Computed values

orthorhombic Al₅Hf₃ (space group Pmmm) was studied in LDA, where its D(E) averaged from about 0.2 eV below to about 0.2 eV above E_F equals 0.493 states/eV per atom.
hexagonal ordered Zr₃Ga₀.₅Al₀.₅ (space group P-6m2) was studied in HSEsol, where its D(E) averaged from about 0.2 eV below to about 0.2 eV above E_F equals 0.603 states/eV per atom.
V2CrC2 (space group Cmc21) was studied in WC, where its D(E) averaged from about 0.2 eV below to about 0.2 eV above E_F equals 0.660 states/eV per atom.
1T-titanium diselenide (-0.75% uniaxial strain parallel to [1-100]) was studied in LDA, where its D(E) averaged from about 0.2 eV below to about 0.2 eV above E_F equals 0.337 states/eV per atom and its ⟨v_F⟩ equals 3.700 10⁵ m/s.
Within SCAN, Zr2Ti2Ge3 (space group C2/m) is found to have a D(E) averaged from about 0.2 eV below to about 0.2 eV above E_F of 0.604 states/eV per atom.
MoPt (space group Pmma) (-0.5% uniaxial strain along [100]) was studied in WC, where its D(E) averaged from about 0.2 eV below to about 0.2 eV above E_F equals 0.742 states/eV per atom and its ⟨v_F⟩ equals 3.663 10⁵ m/s.
Within r2SCAN-L, Au2CuIn (space group Fm-3m) is found to have a D(E) averaged from about 0.2 eV below to about 0.2 eV above E_F of 0.263 states/eV per atom and a ⟨v_F⟩ of 13.40 10⁵ m/s.
Within PBEsol, orthorhombic IrRuVSi₃ (space group Pmm2) is found to have a D(E) averaged from about 0.2 eV below to about 0.2 eV above E_F of 0.616 states/eV per atom.
Within HSE06, tetragonal IrBa₂O₄ (space group I4/mmm) (+1% (001) biaxial strain) is found to have a D(E) averaged from about 0.2 eV below to about 0.2 eV above E_F of 0.411 states/eV per atom, a strain energy of 2.967 meV atom⁻¹ and an average in-plane stress (tensile positive) of 2.937 GPa.
tetragonal Ni₄Y₂MgGe₃ (space group P-4m2) was studied in PBEsol, where its D(E) averaged from about 0.2 eV below to about 0.2 eV above E_F equals 0.641 states/eV per atom.
rhombohedral Ru₂Sb₃ (space group R-3c) (fixed Fe₂Sb₃ cell) was studied in r2SCAN, where its D(E) averaged from about 0.2 eV below to about 0.2 eV above E_F equals 0.591 states/eV per atom.
Within r2SCAN, RhPt3 (space group Pm-3m) (+1.2% biaxial strain in the (001) plane) is found to have a D(E) averaged from about 0.2 eV below to about 0.2 eV above E_F of 1.731 states/eV per atom, a ⟨v_F⟩ of 3.505 10⁵ m/s, a strain energy of 3.890 meV atom⁻¹ and an average in-plane stress (tensile positive) of 3.324 GPa.
tetragonal Ni₃PtPd₃Mn (space group P-4m2) was studied in LDA (remark: doubtful), where its D(E) averaged from about 0.2 eV below to about 0.2 eV above E_F equals 1.451 states/eV per atom, its spin polarisation in the vicinity of the Fermi level equals -15.48 % and its largest on-site spin moment equals 3.115 μB.
Within r2SCAN, rhombohedral Cu₄Zn₂Pt (space group R3m) is found to have a D(E) averaged from about 0.2 eV below to about 0.2 eV above E_F of 0.328 states/eV per atom.
Within WC, orthorhombic Pd₅SrGe₂ (space group Immm) (+3.6% (001) biaxial strain) is found to have a D(E) averaged from about 0.2 eV below to about 0.2 eV above E_F of 0.442 states/eV per atom.
Within PBEsol, UCoGa5 (space group P4/mmm) (+1% uniaxial strain along [001]) is found to have a D(E) averaged from about 0.2 eV below to about 0.2 eV above E_F of 0.671 states/eV per atom, a strain energy of 1.005 meV atom⁻¹ and an applied uniaxial stress (σ > 0 for tension) of 1.789 GPa.
orthorhombic CuPTe₃ (space group Cmc2₁) (fixed CuAsTe₃ cell) was studied in r2SCAN, where its D(E) averaged from about 0.2 eV below to about 0.2 eV above E_F equals 0.252 states/eV per atom.
Within PBEsol, monoclinic niobium ditelluride (space group C2/m) (-0.5% (100) biaxial strain) is found to have a D(E) averaged from about 0.2 eV below to about 0.2 eV above E_F of 0.414 states/eV per atom, a strain energy of 0.471 meV atom⁻¹ and an average in-plane stress (tensile positive) of -0.415 GPa.
Within PBEsol, monoclinic ordered Sn₀.₆Ge₀.₄ (space group Cm) ([100]–[010] shear strain: +1.2%) is found to have a D(E) averaged from about 0.2 eV below to about 0.2 eV above E_F of 0.436 states/eV per atom, a strain energy of 0.254 meV atom⁻¹ and a shearing stress of 0.279 GPa.
orthorhombic Pd₂Mn (space group Cmcm) was studied in MS-PBEl (remark: not the ground state), where its D(E) averaged from about 0.2 eV below to about 0.2 eV above E_F equals 0.472 states/eV per atom, its spin polarisation in the vicinity of the Fermi level equals -15.07 % and its largest on-site spin moment equals 4.076 μB. Experiment gives Pd2Mn (orthorhombic, Pnma) an ordered moment of 4 μB (powder, for Mn, sample with 32 at% Mn, neutron diffraction).
Within HSEsol, hexagonal CuCa (space group P6₃/mmc) (fixed SrCu cell) is found to have a D(E) averaged from about 0.2 eV below to about 0.2 eV above E_F of 0.483 states/eV per atom.
tetragonal Ga₄Ta₂Sc (space group I4/mmm) was studied in r2SCAN+rVV10, where its D(E) averaged from about 0.2 eV below to about 0.2 eV above E_F equals 0.349 states/eV per atom.
monoclinic Zn₂Mg (space group C2/c) (+1.5% (001) biaxial strain, out-of-plane dimension fixed) was studied in WC, where its D(E) averaged from about 0.2 eV below to about 0.2 eV above E_F equals 0.250 states/eV per atom.
Within LDA, tetragonal GaAuCu₂Se₄ (space group I-42m) (-2% (100) biaxial strain) (remark: doubtful: the average over energy may be far from the value at the Fermi level itself, and can even change the other way) is found to have a D(E) averaged from about 0.2 eV below to about 0.2 eV above E_F of 0.590 states/eV per atom.
Within rMS-RPBEl, tetragonal PbSnMo₆ (space group P4/mmm) is found to have a D(E) averaged from about 0.2 eV below to about 0.2 eV above E_F of 0.953 states/eV per atom.
Within r2SCAN-L, tetragonal ordered TiIn₀.₈Ga₀.₂ (space group P4/mmm) (+1.5% uniaxial strain parallel to [110]) is found to have a D(E) averaged from about 0.2 eV below to about 0.2 eV above E_F of 0.797 states/eV per atom.
tetragonal SnNiCo₂ (space group P4/mmm) (fixed Pd₂NiSn cell) was studied in WC, where its D(E) averaged from about 0.2 eV below to about 0.2 eV above E_F equals 1.697 states/eV per atom, its ⟨v_F⟩ equals 1.338 10⁵ m/s, its spin polarisation in the vicinity of the Fermi level equals -76.98 % and its largest on-site spin moment equals 1.187 μB.
Within PBEsol, BaIrGa2 (space group Cmmm) is found to have a D(E) averaged from about 0.2 eV below to about 0.2 eV above E_F of 0.623 states/eV per atom and an energy relative to the Cmcm phase of 94.67 meV atom⁻¹.
Within LDA, Fe4CoAl2 (space group R-3m) (at 2 GPa) is found to have a D(E) averaged from about 0.2 eV below to about 0.2 eV above E_F of 0.795 states/eV per atom, a spin polarisation in the vicinity of the Fermi level of 45.00 % and a largest on-site spin moment of 1.982 μB.
Mg2RhAl3 (space group R-3m) was studied in MVS, where its D(E) averaged from about 0.2 eV below to about 0.2 eV above E_F equals 0.294 states/eV per atom.
Within PBEsol+SOC, hexagonal zirconium monophosphide (space group P6₃/mmc) (fixed NpP cell) is found to have a D(E) averaged from about 0.2 eV below to about 0.2 eV above E_F of 0.563 states/eV per atom.
Within r2SCAN, Ti2Ta2Cr2C3 (space group C2/m) is found to have a D(E) averaged from about 0.2 eV below to about 0.2 eV above E_F of 0.380 states/eV per atom.